First-principles data

Task: estimate the r²SCAN result for orthorhombic BaAgScS<sub>3</sub> (barium silver scandium sulfide) in Pnma.
Answer: Ag 4d electron count per atom (filled states) 9.8, centre of gravity of the occupied Ag 4d states with respect to the top of the valence band -4.03 eV, Ba 5p electron count per atom (filled states) 6.0, centre of gravity of the occupied Ba 5p states with respect to the top of the valence band -12.86 eV, Sc 3d electron count per atom (filled states) 1.6 and S 3p electron count per atom (filled states) 5.0

Q: What does r²SCAN give for monoclinic Zr<sub>2</sub>W<sub>2</sub>C<sub>3</sub> (zirconium tungsten carbide) in C2/m?
A: The Zr 4d electron count per atom (filled states) is 2.9, the mean energy of the filled zirconium 4d states measured from the Fermi level is -3.49 eV, the W 5d electron count per atom (filled states) is 4.8, the mean energy of the filled tungsten 5d states measured from the Fermi level is -3.71 eV, the C 2p electron count per atom (filled states) is 3.3 and the mean energy of the filled carbon 2p states measured from the Fermi level is -4.51 eV.

Q: What does r2SCAN+rVV10 give for Cs2PoBr4Cl2 in I4/mmm?
A: The Cs 5p electron count per atom (filled states) is 6.0, the centre of gravity of the occupied Cs 5p states with respect to the top of the valence band is -6.57 eV, the Po 6p electron count per atom (filled states) is 2.6, the Br 4p electron count per atom (filled states) is 5.5, the centre of gravity of the occupied Br 4p states with respect to the top of the valence band is -1.25 eV and the Cl 3p electron count per atom (filled states) is 5.5.

Task: estimate the r²SCAN result for tetragonal Co-Rh-Ir compound CoRh<sub>2</sub>Ir in I-4m2.
Answer: Co 3d electron count per atom (filled states) 7.6, mean energy of the filled cobalt 3d states measured from the Fermi level -2.91 eV, Rh 4d electron count per atom (filled states) 8.2, mean energy of the filled rhodium 4d states measured from the Fermi level -3.17 eV, Ir 5d electron count per atom (filled states) 7.9 and mean energy of the filled iridium 5d states measured from the Fermi level -3.47 eV

Task: estimate the r²SCAN result for trigonal La<sub>9</sub>Al<sub>3</sub>N<sub>2</sub> (lanthanum aluminum nitride) in P-3m1.
Answer: N 2p electron count per atom (filled states) 3.8 and mean energy of the filled nitrogen 2p states measured from the Fermi level -3.57 eV

Q: What does r²SCAN give for cubic Ti<sub>3</sub>Zn<sub>2</sub>N (titanium zinc nitride) in P4<sub>1</sub>32?
A: The Ti 3d electron count per atom (filled states) is 2.9, the mean energy of the filled titanium 3d states measured from the Fermi level is -1.85 eV, the Zn 3d electron count per atom (filled states) is 9.9, the mean energy of the filled zinc 3d states measured from the Fermi level is -7.30 eV, the N 2p electron count per atom (filled states) is 4.2 and the mean energy of the filled nitrogen 2p states measured from the Fermi level is -4.77 eV.

Task: estimate the r2SCAN+rVV10 result for Rb3TlTe4 in Immm.
Answer: Rb 4p electron count per atom (filled states) 6.0, centre of gravity of the occupied Rb 4p states with respect to the top of the valence band -11.24 eV, Tl 6s electron count per atom (filled states) 1.9, centre of gravity of the occupied Tl 6s states with respect to the top of the valence band -5.16 eV, Tl 6p electron count per atom (filled states) 1.3 and Te 5s electron count per atom (filled states) 1.8

Q: What does r2SCAN+U+rVV10 give for CsPbMn2Cl8 in P-3?
A: The Cs 5p electron count per atom (filled states) is 6.0, the centre of gravity of the occupied Cs 5p states with respect to the top of the valence band is -6.36 eV, the Pb 6s electron count per atom (filled states) is 1.8, the centre of gravity of the occupied Pb 6s states with respect to the top of the valence band is -6.50 eV, the Pb 6p electron count per atom (filled states) is 1.4 and the Mn 3d electron count per atom (filled states) is 5.2.

Q: What does r²SCAN give for triclinic YbZn<sub>2</sub>P<sub>2</sub>O<sub>8</sub> in P-1?
A: The P 3p electron count per atom (filled states) is 1.0, the mean energy of the filled phosphorus 3p states measured from the Fermi level is -10.04 eV, the O 2p electron count per atom (filled states) is 4.8 and the mean energy of the filled oxygen 2p states measured from the Fermi level is -7.65 eV.

Task: estimate the r2SCAN+U+rVV10 result for Rb2AgFeCl6 in Fm-3m.
Answer: Rb 4p electron count per atom (filled states) 6.0, centre of gravity of the occupied Rb 4p states with respect to the top of the valence band -9.87 eV, Ag 4d electron count per atom (filled states) 9.8, centre of gravity of the occupied Ag 4d states with respect to the top of the valence band -2.48 eV, Fe 3d electron count per atom (filled states) 5.8 and centre of gravity of the occupied Fe 3d states with respect to the top of the valence band -6.64 eV

Task: estimate the r2SCAN+rVV10 result for monoclinic CdKSbSe<sub>3</sub> in P2<sub>1</sub>/m.
Answer: Sb 5p electron count per atom (filled states) 2.4, Se 4p electron count per atom (filled states) 4.8 and centre of gravity of the occupied Se 4p states with respect to the top of the valence band -1.91 eV

Task: estimate the r²SCAN result for monoclinic ScKSiS<sub>4</sub> in P2<sub>1</sub>.
Answer: K 3p electron count per atom (filled states) 6.0, centre of gravity of the occupied K 3p states with respect to the top of the valence band -12.92 eV, Sc 3d electron count per atom (filled states) 1.5, Si 3p electron count per atom (filled states) 2.2, S 3p electron count per atom (filled states) 4.8 and centre of gravity of the occupied S 3p states with respect to the top of the valence band -1.98 eV

Q: What does r2SCAN+rVV10 give for monoclinic silver gallium telluride in P2<sub>1</sub>/c?
A: The Ag 4d electron count per atom (filled states) is 9.9, the centre of gravity of the occupied Ag 4d states with respect to the top of the valence band is -3.96 eV, the Ga 4s electron count per atom (filled states) is 1.2, the centre of gravity of the occupied Ga 4s states with respect to the top of the valence band is -7.05 eV, the Ga 4p electron count per atom (filled states) is 1.9 and the Te 5s electron count per atom (filled states) is 1.7.

Q: What does r2SCAN+rVV10 give for orthorhombic C<sub>4</sub>H<sub>7</sub>InO<sub>5</sub> in Cmcm?
A: The In 5s electron count per atom (filled states) is 0.5, the centre of gravity of the occupied In 5s states with respect to the top of the valence band is -6.12 eV, the In 5p electron count per atom (filled states) is 0.8, the centre of gravity of the occupied In 5p states with respect to the top of the valence band is -4.74 eV, the H 1s electron count per atom (filled states) is 0.6 and the centre of gravity of the occupied H 1s states with respect to the top of the valence band is -3.97 eV.

Q: What does r²SCAN give for orthorhombic Cs<sub>2</sub>PtC<sub>4</sub>N<sub>4</sub> in Imma?
A: The N 2p electron count per atom (filled states) is 3.7 and the centre of gravity of the occupied N 2p states with respect to the top of the valence band is -2.54 eV.

Q: What does r²SCAN give for tetragonal Hf<sub>2</sub>TiAuC (hafnium titanium gold carbide) in P4/mmm?
A: The C 2p electron count per atom (filled states) is 3.4 and the mean energy of the filled carbon 2p states measured from the Fermi level is -3.80 eV.